Simulation summary

* BaSe2 [C2/c, no. 15]: r2SCAN+rVV10 computed minimum direct band gap 1.10 eV